tetragonal Sc3NbRh4 (space group P4/mmm) by DFT (r2SCAN) => reflectance (450 nm) 37 %, reflectance (550 nm) 49 %, reflectance (633 nm) 57 %, reflectance (650 nm) 58 %
monoclinic LaRhIn (space group C2/m) by DFT (r2SCAN) => reflectance (450 nm) 45 %, reflectance (550 nm) 51 %, reflectance (633 nm) 53 %, reflectance (650 nm) 53 %
tetragonal Mg14AgIn (space group P4/mmm) by DFT (r2SCAN) => reflectance (450 nm) 89 %, reflectance (550 nm) 90 %, reflectance (633 nm) 90 %, reflectance (650 nm) 90 %
Nb2Rh3Pt (space group Cmmm) by DFT (r2SCAN) => reflectance (450 nm) 60 %, reflectance (550 nm) 62 %, reflectance (633 nm) 63 %, reflectance (650 nm) 63 %
cubic Pd3Bi2S2 (space group I2_13) by DFT (r2SCAN) => reflectance (450 nm) 50 %, reflectance (550 nm) 50 %, reflectance (633 nm) 51 %, reflectance (650 nm) 52 %
monoclinic Ca4Cu2Ag5 (space group P2/m) by DFT (r2SCAN) => reflectance (450 nm) 60 %, reflectance (550 nm) 67 %, reflectance (633 nm) 69 %, reflectance (650 nm) 69 %
monoclinic SrAu4Sn (space group C2/m) by DFT (r2SCAN) => reflectance (450 nm) 53 %, reflectance (550 nm) 66 %, reflectance (633 nm) 67 %, reflectance (650 nm) 67 %
hexagonal LaPd3Pt2 (space group P6/mmm) by DFT (r2SCAN) => reflectance (450 nm) 59 %, reflectance (550 nm) 64 %, reflectance (633 nm) 63 %, reflectance (650 nm) 63 %